Calculated properties

[DFT (r2SCAN)] reduced-density amorphous InGaZnO₄ (ρ = 4.75 g cm⁻³), O atom (bonded to 2 Ga and 1 Zn at 1.86 to 1.91 Å), defect-free, melt-quenched sample 3 (remark: such values missed their lab check; a learned potential made the glass): C_Q(¹⁷O) = 4.60 MHz, EFG asymmetry parameter η = 0.70